Relaxed structures from a DFT study of an O vacancy near the interface of Al2O3 on Ge(001)

They can include metastable forms and reference structures, such as a clean host or a free molecule. Learned potentials proposed many of the starting structures, and made any amorphous part.

A periodic cell (Al52Ge96H4O89), relaxed in r2SCAN:
241
Lattice="11.3521 0 0 0 11.3521 0 0.9681 0.4424 29.8057" pbc="T T T"
O 8.589 8.739 0.086
Ge 2.162 2.009 0.462
Ge 4.441 4.205 0.491
Ge 5.123 10.586 0.457
Ge 7.52 1.431 0.674
Ge 10.633 4.87 0.763
Ge 1.102 6.549 0.8
Ge 7.509 7.455 0.909
Ge 9.944 9.724 0.92
Ge 3.359 0.293 1.829
Ge 5.992 2.899 1.936
Ge 0.341 2.982 1.871
Ge 3.115 5.735 1.937
Ge 5.885 8.817 2.037
Ge 8.882 5.823 2.13
Ge 0.293 8.463 2.107
Ge 8.812 0.083 2.203
Ge 4.502 7.242 3.35
Ge 1.816 10.107 3.256
Ge 10.338 1.558 3.406
Ge 1.782 4.288 3.437
Ge 7.365 4.38 3.385
Ge 4.636 1.551 3.488
Ge 10.217 7.222 3.641
Ge 7.389 10.018 3.581
Ge 0.396 0.111 4.785
Ge 8.822 2.943 4.793
Ge 5.96 5.826 4.79
Ge 3.101 8.637 4.786
Ge 5.995 0.123 4.93
Ge 3.184 2.932 4.893
Ge 0.348 5.726 4.877
Ge 8.813 8.643 5.002
Ge 1.765 1.508 6.298
Ge 7.445 1.552 6.297
Ge 10.241 4.336 6.262
Ge 4.586 4.402 6.264
Ge 1.735 7.212 6.27
Ge 7.373 7.183 6.316
Ge 4.545 10.02 6.259
Ge 10.299 10.097 6.283
Ge 8.862 0.13 7.705
Ge 0.311 2.934 7.692
Ge 5.993 2.967 7.678
Ge 3.152 5.788 7.679
Ge 8.833 5.758 7.69
Ge 0.304 8.613 7.679
Ge 5.964 8.632 7.705
Ge 3.175 11.436 7.709
Ge 4.601 1.529 9.122
Ge 10.263 1.539 9.141
Ge 1.742 4.37 9.118
Ge 7.42 4.354 9.114
Ge 4.554 7.207 9.109
Ge 10.245 7.187 9.122
Ge 1.728 10.029 9.091
Ge 7.425 10.048 9.116
Ge 3.127 2.905 10.525
Ge 8.823 2.941 10.548
Ge 6.005 5.801 10.486
Ge 3.115 8.611 10.509
Ge 8.805 8.587 10.529
Ge 0.358 11.471 10.512
Ge 11.67 5.773 10.555
Ge 6.037 11.483 10.552
Ge 4.587 4.369 11.859
Ge 10.272 10.05 11.861
Ge 4.532 10.056 11.875
Ge 1.732 1.507 12.023
Ge 7.455 1.543 12.036
Ge 10.251 4.333 11.974
Ge 1.719 7.233 11.993
Ge 7.373 7.18 11.981
Ge 3.181 5.741 13.298
Ge 5.864 8.624 13.295
Ge 11.583 2.849 13.45
Ge 5.972 3.035 13.364
Ge 8.81 5.723 13.367
Ge 11.65 8.729 13.377
Ge 3.192 11.423 13.396
Ge 8.957 11.41 13.369
Ge 7.33 10.064 14.59
Ge 1.777 4.299 14.699
Ge 10.18 7.283 14.693
Ge 4.678 1.49 14.77
Ge 4.523 7.156 14.791
Ge 7.517 4.234 14.892
Ge 1.761 10.08 14.913
Ge 10.326 1.377 15.063
Ge 11.709 5.87 15.892
Ge 6.52 0.521 15.965
Ge 6.296 5.994 16.023
Ge 8.544 8.571 16.02
Ge 8.327 2.252 16.149
Ge 3.049 2.721 16.128
Ge 2.804 8.293 16.212
Ge 0.704 11.579 16.635
O 7.434 7.26 16.735
H 10.978 5.162 17.049
O 1.349 7.125 16.958
O 1.768 1.772 17.177
O 6.094 3.226 17.322
O 9.052 9.532 17.377
H 6.1 11.495 17.367
O 3.42 9.059 17.648
O 3.389 3.59 17.663
O 5.674 5.929 17.731
O 8.674 2.383 17.956
O 11.904 10.701 18.137
Al 5.093 4.29 18.32
O 6.406 9.219 18.252
Al 6.561 7.388 18.507
Al 1.808 3.121 18.588
Al 0.911 6.739 18.646
Al 6.932 2.513 18.757
Al 4.716 9.179 18.757
O 11.378 3.087 18.942
O 1.568 5.093 18.929
Al 8.32 9.407 18.971
O 5.828 1.214 19.107
Al 9.819 2.319 19.446
O 10.648 6.248 19.35
O 8.076 7.632 19.412
Al 11.75 9.659 19.539
O 5.052 7.681 19.621
O 6.532 4.001 19.68
O 1.276 8.065 19.741
O 4.229 4.77 19.79
O 10.056 9.162 19.83
Al 11.217 4.636 20.013
O 4.419 10.357 20.063
O 7.71 10.648 20.114
O 8.064 2.099 20.215
Al 5.97 11.298 20.198
O 2.381 3.037 20.304
Al 9.685 7.46 20.323
Al 2.621 4.926 20.44
O 10.172 0.788 20.514
O 9.799 3.804 20.667
O 1.311 10.674 20.828
Al 5.492 4.393 21.013
Al 8.295 0.621 21.154
O 3.017 6.513 21.238
Al 3.073 10.466 21.246
O 0.962 5.189 21.34
Al 4.551 7.443 21.285
Al 8.41 3.246 21.545
Al 11.508 0.488 21.638
Al 1.33 6.975 21.601
O 5.611 6.016 21.677
O 8.692 7.014 21.821
O 11.035 7.565 21.791
O 6.395 0.476 21.856
Al 2.756 2.338 21.889
O 4.568 3.276 22.032
O 3.513 0.652 22.069
O 3.318 8.904 22.102
O 6.042 8.325 22.25
O 0.968 1.865 22.346
Al 7.025 6.825 22.273
O 7.39 4.351 22.374
O 8.756 1.706 22.511
Al 5.086 0.588 23.051
Al 9.914 7.204 23.067
O 11.163 10.952 23.194
O 2.592 3.271 23.471
O 1.686 7.111 23.495
Al 4.321 3.447 23.785
Al 2.894 8.409 23.771
Al 5.694 8.933 23.843
Al 0.914 2.728 24.016
O 7.33 6.47 23.997
O 5.059 10.496 23.998
Al 7.119 4.59 24.103
Al 8.841 1.871 24.233
O 10.387 5.884 24.172
O 9.827 8.541 24.229
O 4.916 1.861 24.281
Al 9.95 10.298 24.324
O 10.293 2.917 24.367
O 4.424 7.7 24.415
O 5.293 4.803 24.484
O 7.39 2.81 24.581
Al 12.142 6.03 24.571
O 2.416 9.909 24.611
Al 1.053 11.015 24.563
O 8.908 11.563 24.916
O 1.318 1.298 25.062
O 0.876 4.347 25.063
O 6.939 8.886 25.107
Al 9.974 4.44 25.324
Al 4.934 6.302 25.471
Al 7.681 7.281 25.541
O 8.191 4.782 25.648
O 11.208 10.11 25.593
Al 5.204 1.479 26.02
O 12.047 7.029 26.03
Al 10.705 8.229 26.02
Al 3.28 10.157 26.289
O 6.596 11.739 26.292
O 3.725 0.593 26.362
Al 7.331 3.293 26.35
O 6.332 6.707 26.547
O 9.092 7.584 26.516
Al 6.444 9.989 26.459
O 2.756 3.153 26.582
O 3.701 5.897 26.62
Al 2.175 1.481 26.832
O 5.678 3.005 26.773
Al 8.384 11.727 26.802
O 8.551 2.189 26.879
Al 0.93 3.88 26.881
O 2.784 8.49 26.85
O 10.48 4.093 26.964
O 4.863 9.615 27.007
O 1.718 10.983 27.208
Al 2.125 6.856 27.255
O 8.008 9.978 27.357
O 10.028 0.432 27.508
O 11.96 2.224 27.47
Al 11.312 10.614 27.523
Al 3.436 4.392 27.581
O 10.761 8.936 27.665
Al 10.176 2.327 27.754
O 1.746 5.133 27.805
Al 9.036 8.689 28.074
Al 6.428 6.771 28.371
Al 3.867 8.619 28.404
O 2.685 1.41 28.867
O 2.477 7.399 28.926
H 5.655 10.437 28.947
O 6.41 5.144 28.952
O 7.99 7.505 28.952
O 5.182 7.702 29.014
Al 2.19 11.089 29.003
O 4.006 3.871 29.235
H 11.016 5.096 29.186
O 11.813 10.844 29.318
O 9.632 2.621 29.4
O 3.322 9.933 29.414
O 7.425 0.724 29.587

A periodic cell (Al52Ge96H4O89, charge +1, net moment 1 μB), relaxed in r2SCAN:
241
Lattice="11.3521 0 0 0 11.3521 0 0.9681 0.4424 29.8057" pbc="T T T"
O 8.51 8.731 0.058
Ge 5.002 10.565 0.433
Ge 2.034 1.94 0.515
Ge 4.377 4.223 0.489
Ge 7.45 1.42 0.669
Ge 10.577 4.874 0.742
Ge 1.059 6.533 0.825
Ge 7.446 7.435 0.829
Ge 9.852 9.703 0.878
Ge 3.335 0.314 1.893
Ge 5.961 2.932 1.916
Ge 0.282 3.027 1.92
Ge 3.065 5.737 1.963
Ge 5.823 8.796 1.98
Ge 8.835 5.853 2.108
Ge 0.225 8.473 2.072
Ge 8.752 0.071 2.179
Ge 1.742 10.122 3.222
Ge 4.458 7.254 3.336
Ge 10.269 1.551 3.387
Ge 7.326 4.407 3.37
Ge 4.621 1.596 3.498
Ge 1.749 4.301 3.466
Ge 7.324 10.005 3.54
Ge 10.176 7.234 3.625
Ge 0.353 0.139 4.777
Ge 8.792 2.977 4.781
Ge 5.927 5.856 4.782
Ge 3.076 8.686 4.763
Ge 5.971 0.134 4.908
Ge 3.154 2.948 4.907
Ge 0.308 5.749 4.869
Ge 8.763 8.656 4.974
Ge 1.693 7.247 6.237
Ge 4.512 10.057 6.243
Ge 1.727 1.524 6.286
Ge 7.41 1.568 6.272
Ge 4.554 4.431 6.256
Ge 10.21 4.363 6.253
Ge 7.338 7.206 6.303
Ge 10.248 10.111 6.254
Ge 8.838 0.164 7.69
Ge 0.278 2.959 7.67
Ge 5.975 2.998 7.667
Ge 3.129 5.841 7.663
Ge 8.804 5.79 7.671
Ge 0.275 8.652 7.667
Ge 5.932 8.662 7.68
Ge 3.138 11.461 7.692
Ge 4.562 1.554 9.094
Ge 10.239 1.57 9.121
Ge 1.703 4.403 9.08
Ge 7.408 4.383 9.094
Ge 4.533 7.248 9.095
Ge 10.208 7.225 9.102
Ge 1.702 10.059 9.079
Ge 7.386 10.08 9.086
Ge 6.012 0.172 10.532
Ge 3.096 2.946 10.498
Ge 8.808 2.975 10.528
Ge 5.992 5.834 10.456
Ge 11.651 5.822 10.529
Ge 3.1 8.65 10.493
Ge 8.788 8.651 10.52
Ge 11.677 11.497 10.491
Ge 4.566 4.402 11.807
Ge 10.254 4.359 11.941
Ge 7.356 7.22 11.947
Ge 4.52 10.084 11.861
Ge 10.236 10.115 11.872
Ge 1.693 1.53 11.989
Ge 7.442 1.575 12.005
Ge 1.699 7.28 11.964
Ge 3.18 5.787 13.237
Ge 5.943 3.059 13.297
Ge 8.837 5.793 13.322
Ge 5.882 8.677 13.294
Ge 11.629 8.775 13.349
Ge 11.563 2.879 13.439
Ge 3.155 11.447 13.373
Ge 8.956 11.517 13.393
Ge 1.808 4.329 14.623
Ge 7.362 10.108 14.594
Ge 4.664 1.506 14.709
Ge 4.482 7.214 14.736
Ge 10.198 7.32 14.691
Ge 7.454 4.344 14.773
Ge 1.665 10.168 14.898
Ge 10.147 1.617 15.113
Ge 11.787 5.904 15.825
Ge 6.461 0.516 15.97
Ge 6.266 6.08 15.987
Ge 8.57 8.613 16.03
Ge 3.118 2.804 16.07
Ge 2.818 8.391 16.14
Ge 7.985 2.469 16.308
Ge 0.597 0.443 16.538
O 7.423 7.312 16.686
O 1.529 7.088 16.814
H 11.082 5.216 17.007
O 1.795 1.906 17.066
O 6.337 3.083 17.386
O 3.655 9.148 17.447
O 9.109 9.532 17.392
H 5.985 11.531 17.373
O 3.582 3.563 17.625
O 5.815 5.841 17.725
O 8.732 2.366 17.997
O 11.748 10.995 18.058
O 6.533 9.216 18.306
Al 5.268 4.217 18.375
Al 1.892 3.16 18.536
Al 6.634 7.361 18.536
Al 1.046 6.79 18.568
Al 4.813 9.193 18.705
O 1.72 5.117 18.821
Al 7.057 2.384 18.938
O 11.456 3.122 18.907
Al 8.377 9.372 19.002
O 1.338 8.345 19.201
O 5.88 1.192 19.35
O 10.8 6.247 19.305
Al 9.928 2.313 19.429
O 8.18 7.574 19.383
Al 11.741 9.787 19.357
O 5.077 7.667 19.558
O 6.641 3.918 19.734
O 4.389 4.751 19.817
O 10.105 9.179 19.831
Al 11.264 4.624 19.99
O 4.489 10.357 19.994
O 2.506 3.006 20.211
O 7.799 10.618 20.196
O 8.211 1.923 20.261
Al 2.735 4.919 20.332
Al 9.823 7.443 20.309
Al 6.074 11.199 20.348
O 10.388 0.776 20.461
O 9.815 3.788 20.626
O 1.383 10.696 20.686
Al 5.639 4.398 21.116
O 2.987 6.552 21.095
Al 3.1 10.445 21.105
Al 8.739 0.439 21.169
Al 4.543 7.469 21.248
O 1.084 4.97 21.291
Al 8.444 3.166 21.533
Al 11.681 0.462 21.63
O 5.672 6.098 21.676
O 11.187 7.383 21.708
O 8.793 6.984 21.797
Al 2.754 2.398 21.862
Al 1.418 6.622 21.918
O 3.437 0.634 22.032
O 3.469 8.945 22.017
O 4.597 3.271 22.062
O 6.231 8.47 22.104
O 6.232 11.334 22.173
O 0.993 1.915 22.318
O 7.31 4.228 22.316
Al 7.094 6.939 22.257
O 8.813 1.654 22.507
Al 10.051 7.095 23.034
Al 4.82 0.528 23.149
O 11.301 10.917 23.144
Al 6.453 9.755 23.244
O 2.598 3.264 23.489
O 1.715 6.766 23.591
Al 4.319 3.437 23.813
Al 3.65 8.935 23.794
O 7.397 6.438 23.937
Al 0.919 2.702 24.037
O 4.891 10.29 23.964
Al 7.121 4.577 24.074
Al 9.884 10.248 24.076
Al 8.839 1.828 24.231
O 10.392 5.78 24.205
O 9.986 8.449 24.157
O 4.8 1.798 24.343
O 10.279 2.876 24.387
O 4.41 7.535 24.382
O 7.351 2.749 24.527
O 5.321 4.751 24.521
Al 1.042 10.948 24.583
Al 12.139 5.924 24.709
O 2.474 9.942 24.687
O 7.057 9.098 24.849
O 8.946 11.535 24.912
O 1.325 1.254 25.062
O 0.869 4.234 25.164
Al 9.934 4.383 25.358
Al 7.62 7.435 25.377
Al 4.888 6.296 25.452
O 11.142 10.095 25.549
O 8.154 4.697 25.638
Al 10.699 8.221 25.944
Al 5.143 1.45 26.088
O 12.003 6.964 26.135
O 6.541 11.696 26.178
Al 7.287 3.229 26.292
Al 6.382 9.946 26.335
O 9.026 7.632 26.399
Al 3.214 10.116 26.386
O 3.693 0.546 26.47
O 6.325 6.856 26.473
O 2.749 3.082 26.674
O 3.749 5.851 26.725
Al 8.356 11.661 26.705
Al 2.11 1.431 26.804
O 5.655 2.959 26.815
O 8.496 2.126 26.852
Al 0.891 3.822 26.95
O 10.431 4.038 27.016
O 2.734 8.476 26.971
O 4.842 9.573 26.998
O 1.652 10.947 27.22
Al 2.122 6.81 27.284
O 7.904 9.939 27.317
O 11.907 2.153 27.489
Al 11.232 10.57 27.457
O 9.948 11.731 27.534
Al 3.432 4.337 27.639
O 10.703 8.897 27.634
Al 10.108 2.267 27.742
O 1.741 5.073 27.865
Al 8.972 8.649 27.961
Al 6.38 6.799 28.29
Al 3.859 8.585 28.453
O 6.212 5.162 28.87
O 7.989 7.434 28.894
H 5.511 10.517 28.893
O 2.586 1.34 28.966
O 2.541 7.292 28.983
Al 2.1 11.019 29.002
O 5.239 7.773 29.077
H 10.962 5.048 29.175
O 11.729 10.795 29.299
O 9.562 2.589 29.395
O 3.931 3.756 29.37
O 3.257 9.896 29.457
O 7.296 0.735 29.651

A periodic cell (Al52Ge96H4O89, charge +2), relaxed in r2SCAN:
241
Lattice="11.3521 0 0 0 11.3521 0 0.9681 0.4424 29.8057" pbc="T T T"
O 8.489 8.804 0.123
Ge 2.037 1.942 0.482
Ge 4.39 4.207 0.51
Ge 5.017 10.603 0.483
Ge 7.469 1.45 0.69
Ge 10.576 4.911 0.711
Ge 1.048 6.582 0.765
Ge 7.433 7.496 0.903
Ge 9.874 9.739 0.942
Ge 3.324 0.341 1.906
Ge 5.964 2.937 1.947
Ge 0.28 3.055 1.885
Ge 3.059 5.772 1.903
Ge 5.815 8.849 2.049
Ge 8.837 5.875 2.105
Ge 0.237 8.476 2.095
Ge 8.754 0.105 2.214
Ge 1.738 10.144 3.23
Ge 4.433 7.27 3.333
Ge 10.274 1.594 3.388
Ge 1.742 4.344 3.432
Ge 7.321 4.436 3.374
Ge 4.607 1.616 3.519
Ge 10.171 7.246 3.638
Ge 7.327 10.049 3.584
Ge 0.345 0.167 4.777
Ge 8.785 3.006 4.781
Ge 5.91 5.88 4.778
Ge 3.061 8.702 4.769
Ge 5.954 0.163 4.94
Ge 3.133 2.988 4.896
Ge 0.299 5.76 4.873
Ge 8.761 8.674 4.989
Ge 1.677 7.267 6.241
Ge 1.714 1.553 6.282
Ge 7.403 1.605 6.281
Ge 10.193 4.382 6.257
Ge 4.534 4.459 6.253
Ge 7.318 7.226 6.304
Ge 4.495 10.069 6.253
Ge 10.241 10.139 6.258
Ge 3.116 0.128 7.689
Ge 8.824 0.188 7.693
Ge 0.255 2.974 7.669
Ge 5.953 3.03 7.665
Ge 8.781 5.806 7.669
Ge 3.114 5.866 7.668
Ge 0.261 8.676 7.669
Ge 5.913 8.675 7.687
Ge 4.547 1.572 9.08
Ge 10.225 1.587 9.134
Ge 1.677 4.423 9.067
Ge 7.372 4.418 9.099
Ge 10.186 7.242 9.09
Ge 4.511 7.27 9.111
Ge 1.684 10.081 9.087
Ge 7.368 10.101 9.078
Ge 5.979 0.179 10.521
Ge 11.663 0.159 10.511
Ge 3.072 2.962 10.47
Ge 8.764 2.991 10.514
Ge 11.628 5.841 10.517
Ge 5.97 5.87 10.486
Ge 3.073 8.673 10.51
Ge 8.767 8.666 10.502
Ge 4.514 4.415 11.791
Ge 10.195 4.394 11.905
Ge 4.493 10.109 11.88
Ge 10.222 10.099 11.869
Ge 1.708 1.549 11.991
Ge 7.404 1.578 11.987
Ge 1.663 7.294 11.97
Ge 7.335 7.286 11.964
Ge 3.145 5.801 13.238
Ge 5.871 3.046 13.258
Ge 8.817 5.849 13.309
Ge 5.865 8.743 13.339
Ge 11.53 2.909 13.358
Ge 11.597 8.77 13.381
Ge 3.165 11.474 13.425
Ge 8.885 11.461 13.356
Ge 7.401 4.347 14.64
Ge 1.685 4.38 14.582
Ge 4.47 7.219 14.73
Ge 10.152 7.346 14.749
Ge 7.296 10.198 14.71
Ge 4.676 1.538 14.802
Ge 1.683 10.132 14.92
Ge 10.254 1.466 14.958
Ge 11.749 5.946 15.904
Ge 6.26 6.062 15.936
Ge 8.363 2.593 16.015
Ge 2.926 2.782 15.956
Ge 6.585 0.747 16.115
Ge 8.506 8.639 16.088
Ge 2.845 8.381 16.195
Ge 0.601 0.328 16.593
O 7.364 7.29 16.714
O 1.536 7.11 16.884
O 1.754 1.824 17.075
H 11.096 5.244 17.096
O 9.01 3.482 17.393
O 3.317 3.677 17.492
O 3.669 9.107 17.529
O 9.022 9.528 17.473
H 6.211 11.606 17.514
O 5.726 5.765 17.657
O 6.005 2.937 17.859
Al 4.915 4.228 18.129
O 11.736 10.962 18.139
O 6.504 9.146 18.419
Al 1.861 3.077 18.539
Al 6.604 7.284 18.539
Al 1.071 6.872 18.648
O 11.473 3.223 18.838
Al 4.789 9.105 18.827
Al 9.724 2.941 18.855
O 1.735 5.194 18.979
Al 8.325 9.29 19.094
Al 6.778 2.228 19.223
O 8.532 1.701 19.302
O 10.836 6.284 19.364
O 8.138 7.451 19.41
O 1.331 8.394 19.353
Al 11.665 9.846 19.546
O 5.056 7.516 19.588
O 4.42 4.579 19.751
O 10.055 9.067 19.842
Al 11.351 4.68 20.001
O 5.96 1.111 20.188
O 2.489 2.935 20.233
O 4.503 10.183 20.186
Al 9.78 7.393 20.332
O 6.975 3.592 20.371
O 9.725 3.952 20.376
Al 2.756 4.811 20.411
O 7.8 10.513 20.384
Al 8.807 0.608 20.688
O 10.461 11.587 20.662
Al 6.08 10.895 20.807
O 1.454 10.601 20.857
Al 5.512 4.232 21.075
O 3.095 6.381 21.256
Al 4.674 7.313 21.327
Al 3.124 10.314 21.311
Al 8.392 3.506 21.422
O 1.08 4.921 21.407
O 5.739 5.846 21.664
O 11.254 7.376 21.831
Al 11.717 11.661 21.803
Al 2.766 2.269 21.924
Al 1.455 6.587 21.921
O 8.812 7.1 21.862
O 8.598 1.807 22.089
O 4.539 3.218 22.097
O 3.437 0.516 22.238
O 6.105 8.146 22.205
O 3.427 8.789 22.211
Al 7.173 6.648 22.327
O 0.999 1.838 22.352
O 7.893 4.674 22.58
O 5.963 10.755 22.573
Al 10.049 7.159 23.094
O 11.3 10.869 23.338
O 2.603 3.206 23.52
Al 4.736 11.662 23.467
Al 5.761 9.132 23.642
O 1.838 6.859 23.662
Al 8.782 1.856 23.905
Al 4.327 3.386 23.865
Al 2.959 8.282 23.863
Al 0.925 2.649 24.036
O 7.295 6.505 24.104
O 10.259 2.852 24.239
Al 7.199 4.631 24.177
O 10.445 5.831 24.236
O 9.909 8.489 24.231
Al 9.951 10.257 24.308
O 4.828 1.774 24.414
O 4.522 7.643 24.394
O 7.373 2.771 24.468
O 5.35 4.743 24.498
O 4.728 10.291 24.62
O 2.309 9.724 24.671
O 8.899 11.599 24.739
Al 12.154 5.933 24.754
Al 1.049 10.906 24.799
O 6.986 9.024 24.975
O 1.325 1.243 25.117
O 0.876 4.23 25.129
Al 9.965 4.326 25.309
Al 5.012 6.295 25.456
Al 7.657 7.446 25.524
O 8.205 4.675 25.689
O 11.077 10.07 25.703
O 12.086 7.021 26.133
Al 10.717 8.214 26.093
Al 3.604 10.02 26.104
Al 5.135 1.465 26.17
O 6.591 0.427 26.259
Al 7.309 3.203 26.287
Al 6.46 10.022 26.39
O 3.706 0.491 26.499
O 9.072 7.623 26.522
O 2.793 3.045 26.64
O 3.797 5.813 26.634
O 6.352 6.819 26.573
Al 8.403 0.399 26.685
O 5.652 3.019 26.811
O 2.992 8.425 26.821
Al 2.128 1.394 26.874
O 8.52 2.175 26.914
Al 0.954 3.82 26.946
O 10.49 4.032 26.964
O 5.018 9.606 27.211
O 1.591 10.96 27.221
Al 2.24 6.816 27.261
O 8.029 10.007 27.282
O 9.993 0.439 27.502
O 11.958 2.196 27.565
Al 3.527 4.295 27.583
Al 11.23 10.587 27.584
Al 10.15 2.31 27.774
O 1.833 5.081 27.82
O 10.743 8.887 27.773
Al 8.993 8.705 28.066
Al 6.374 6.792 28.383
Al 3.918 8.643 28.448
O 2.654 1.321 28.924
O 6.289 5.142 28.931
O 2.438 7.439 28.913
O 7.941 7.529 28.964
H 5.546 10.515 28.953
Al 2.139 10.996 28.957
H 10.967 5.097 29.137
O 5.142 7.656 29.159
O 3.971 3.742 29.341
O 9.601 2.615 29.43
O 11.759 10.847 29.369
O 3.279 9.896 29.495
O 7.309 0.766 29.68
